{"compound": "(100) Al4BSb5 surface", "space_group": "Imm2", "system": "d_slab = 4.2 Å", "method": "GGA-PBE", "remark": "doubtful: it includes the strain energy of another functional's geometry", "surface energy [J/m²]": 0.44}
{"compound": "Mo3Si5C8", "space_group": "P3m1", "method": "DFT-LDA", "density of states within about 0.4 eV of the Fermi level [states/eV per atom]": 0.397}
{"compound": "NiFe3Sb3As5", "space_group": "Pm", "method": "GGA-PBE", "mean distance from Sb to its 3 nearest neighbours [Å]": 2.540, "mean distance from As to its 3 nearest neighbours [Å]": 2.412}
{"compound": "B2SbAs", "space_group": "P-4m2", "system": "Sn atom occupying a Sb lattice site, site fraction 1/8", "method": "GGA-PBE", "lattice constant a [Å]": 3.562, "lattice constant c [Å]": 5.079, "mean distance from the doped site to its 4 nearest neighbours [Å]": 2.257, "change in volume per atom [%]": -0.128}
{"compound": "InGa3Sb2As2", "space_group": "Amm2", "method": "WC", "remark": "doubtful: it includes the strain energy of another functional's geometry", "energy of mixing from InGa3Sb4 and InGa3As4 in the Amm2 structure [meV/atom]": 27.60}
{"compound": "PtLi2H2", "space_group": "I4/mmm", "method": "GGA-PBEsol", "density [g/cm³]": 7.193, "mean distance to the nearest neighbour [Å]": 1.785, "mean distance from Li to its nearest neighbour [Å]": 1.978}
{"compound": "(110) PbGe surface", "space_group": "F-43m", "system": "d_slab = 9.1 Å", "method": "GGA-PBE", "remark": "doubtful", "density of states within about 0.2 eV of the Fermi level [states/eV per atom]": 0.174}
{"compound": "4H-SiC", "space_group": "P63mc", "system": "(10-10) surface, 8.0 Å film, hydrogen-capped", "method": "r²SCAN", "electron affinity [eV]": 2.07}